At the rev-vdW-DF2//r²SCAN+rVV10 level, pyridine adsorbed on bare monoclinic ZrO2(001) (coverage 0.93 per nm², intact) (remark: the surface is metastable, as it has a lower form; a bond of the surface opens) shows a binding energy to the surface (negative if bound) of -1.77 eV.
According to r²SCAN+rVV10//rev-vdW-DF2, Mo((CH3)3CN)2(N(CH3)2)2 adsorbed on Si-terminated tetragonal MoSi2(112) precovered with 4.8 Cl per nm² (lateral cell area: 1.65 nm²) (remark: the same calculation in rev-vdW-DF2 missed its lab check on clean surfaces; the surface itself rearranges; the layer rearranges into a higher form than its reference, and a lower one may exist) has a ΔE_ads (negative for stable adsorption) of -2.29 eV.
At the RPBE//rev-vdW-DF2 level, CoH(PF3)4/CoSi2(111) (Si termination, CH3 precoverage 4.0 nm⁻²) (lateral cell area: 1.49 nm²) (remark: the same calculation in rev-vdW-DF2 missed its lab check on clean surfaces) shows a ΔE_ads (negative for stable adsorption) of 0.70 eV and an adsorption energy relative to that on the clean surface (positive = destabilized) of 0.44 eV.
According to RPBE//rev-vdW-DF2, Ru(CH2CHCHCH2)(PhEt) adsorbed on Ru(10-15) precovered with 5.9 O per nm² (1.69 nm² cell, PhEt: ethylbenzene) (remark: the same calculation in rev-vdW-DF2 missed its lab check on clean surfaces; the layer rearranges into a higher form than its reference, and a lower one may exist; the search may have missed a lower arrangement of the layer) has a ΔE_ads (negative for stable adsorption) of -0.04 eV and an adsorption energy relative to that on the clean surface (positive = destabilized) of 1.71 eV.
According to optB88-vdW//rev-vdW-DF2, SiH3Cl* on CH2CHCH2-precovered Ni-terminated δ-Ni2Si(100) (cell axes ordered b < a < c, 2.9 CH2CHCH2 per nm²) (lateral cell area: 1.05 nm²) (remark: the same calculation in rev-vdW-DF2 missed its lab check on clean surfaces; the layer rearranges into a higher form than its reference, and a lower one may exist) has a ΔE_ads (negative for stable adsorption) of -1.08 eV.
At the r²SCAN+rVV10 level, BCl3 on the (111) face of fluorinated bixbyite Y2O3 with 9.3 F/nm² (molecular adsorption, coverage 0.52 nm⁻²) (remark: not checked against measurements; one of several forms of this termination) shows a binding energy to the surface (negative if bound) of -2.75 eV.
According to rev-vdW-DF2, CH3OH on (CH3)3CN/Mo(110) at a precoverage of 2.9 (CH3)3CN/nm² (lateral cell area: 1.75 nm²) (remark: this method missed its lab check on clean surfaces) has a ΔE_ads (negative for stable adsorption) of -0.48 eV.
According to HSE06-D3//r²SCAN+rVV10, Ru(EtCp)2 adsorbed on bare Ge(100), with buckled dimers (p(2×2)) (coverage 0.78 per nm², intact) (remark: the same calculation in r2SCAN+rVV10 missed its lab check; partly dissociated, with a bond stretched by over 18%) has a binding energy to the surface (negative if bound) of -1.38 eV.
At the RPBE//rev-vdW-DF2 level, additional F atom adsorbed on the Si-terminated (110) surface of Mo3Si carrying 14.8 preadsorbed F per nm² (lateral cell area: 1.35 nm²) (remark: the same calculation in rev-vdW-DF2 missed its lab check on clean surfaces; the surface itself rearranges; the layer has a lower arrangement that the search missed; may include a further rebuilding of the surface) shows a ΔE_ads (negative for stable adsorption) of -3.95 eV.
According to ωB97M-V//r²SCAN+rVV10, AlMe2(OiPr) adsorbed on bare monoclinic HfO2(001) (molecular adsorption, coverage 0.95 nm⁻²) (remark: not checked against measurements; counts from the monomer, though the vapour can be largely dimers; the surface is metastable, as it has a lower form; at best metastable, as a reacted form is lower in r2SCAN+rVV10; a bond of the surface opens) has a binding energy to the surface (negative if bound) of -4.27 eV.
According to rev-vdW-DF2//r²SCAN+rVV10, NF3 adsorbed on hydroxylated wurtzite ZnO(0001), with 5.6 bridging OH per nm² (coverage 0.92 per nm², intact) (remark: not checked against measurements; the slab has an unscreened polarization field; at best metastable, as a reacted form is lower in r2SCAN+rVV10) has a binding energy to the surface (negative if bound) of -0.18 eV.
According to r²SCAN+rVV10//rev-vdW-DF2, N2H4 adsorbed on F-precovered Ir(211) with 12.8 F atoms per nm² (lateral cell area: 1.09 nm²) (remark: the same calculation in rev-vdW-DF2 missed its lab check on clean surfaces; the layer rearranges into a higher form than its reference, and a lower one may exist) has a ΔE_ads (negative for stable adsorption) of -3.74 eV and an adsorption energy relative to that on the clean surface (positive = destabilized) of -1.40 eV.